r2SCAN+SOC run on A15 AuTa3 (#223), substitutional Sc impurity at the Ta site, dopant: Sc, 8.33% finished: near-Fermi-level density of states (DOS, window half-width ≈ 0.4 eV) = 0.900 states/eV per atom
MS0 run on Pd4PtSe8 (#166), substitutional Mo impurity at the Pd site (site 1 of 2), dopant: Mo, 25% finished: near-Fermi-level density of states (DOS, window half-width ≈ 0.4 eV) = 0.496 states/eV per atom
HSE06+D3(BJ) run on Nb2S5Te3W2 (#6), substitutional vanadium impurity at the Nb site (4-fold site), site fraction 1/4 finished: near-Fermi-level density of states (DOS, window half-width ≈ 0.4 eV) = 0.148 states/eV per atom, spin polarisation of the electronic states near the Fermi level = -10.57 %, net μ_spin per cell = 2.171 Bohr magnetons, largest on-site spin moment = 1.772 Bohr magnetons
HSE06 run on AuPt2Sc3 (#123), neutral Au-on-Pt antisite defect, supercell size: 24 atoms finished: near-Fermi-level density of states (DOS, window half-width ≈ 0.4 eV) = 0.453 states/eV per atom
HSE12s run on Ga5Zn3 (#166), substitutional Cd impurity at the Zn site, site fraction 1/12 finished: near-Fermi-level density of states (DOS, window half-width ≈ 0.4 eV) = 0.318 states/eV per atom
PBEsol run on CGe5Si4 (#44) finished: near-Fermi-level density of states (DOS, window half-width ≈ 0.4 eV) = 0.100 states/eV per atom
mTASK run on Co3Ru3Ta2 (#115), substitutional Pt impurity at the Co site (next to 4 Co, 4 Ru and 4 Ta), site fraction 1/12 finished: near-Fermi-level density of states (DOS, window half-width ≈ 0.4 eV) = 0.931 states/eV per atom
SOGGA11 run on La2O2Zn (#139), neutral La self-interstitial, supercell size: 25 atoms finished: near-Fermi-level density of states (DOS, window half-width ≈ 0.4 eV) = 0.548 states/eV per atom
PBEsol run on C5HfZr5 (#2), neutral Zr vacancy (site 3 of 3), supercell size: 33 atoms finished: near-Fermi-level density of states (DOS, window half-width ≈ 0.4 eV) = 0.328 states/eV per atom
HSE06 run on Cu2InSc2 (#127) (remark: doubtful: the k-mesh, or the interpolation on it, may be too coarse) finished: near-Fermi-level density of states (DOS, window half-width ≈ 0.4 eV) = 0.562 states/eV per atom
HSE06 run on Co3Fe2Ir7 (#65) finished: near-Fermi-level density of states (DOS, window half-width ≈ 0.4 eV) = 0.539 states/eV per atom, spin polarisation of the electronic states near the Fermi level = 12.32 %, largest on-site spin moment = 3.581 Bohr magnetons, energy relative to the composition-weighted average of Fe5Ir7 and Co5Ir7 in their Cmmm forms = -51.99 meV/atom
rSCAN run on Al8La3Sr (#156), substitutional Ga impurity at the Al site (site 1 of 4), site fraction 1/24 finished: near-Fermi-level density of states (DOS, window half-width ≈ 0.4 eV) = 0.572 states/eV per atom
r2SCAN run on beta-tungsten, Zn substitutional (12-fold site), site fraction 1/32 finished: near-Fermi-level density of states (DOS, window half-width ≈ 0.4 eV) = 0.410 states/eV per atom
r2SCAN+SOC run on CaPt3B (Pm), neutral B-on-Pt antisite (12-fold site), 30-atom cell finished: near-Fermi-level density of states (DOS, window half-width ≈ 0.4 eV) = 0.309 states/eV per atom
LDA run on AlLa (#63) finished: near-Fermi-level density of states (DOS, window half-width ≈ 0.4 eV) = 0.682 states/eV per atom
PBEsol run on Pt2Sn3 (#194), substitutional Cd impurity at the Sn site (10-fold site), dopant: Cd, 16.7% finished: near-Fermi-level density of states (DOS, window half-width ≈ 0.4 eV) = 0.315 states/eV per atom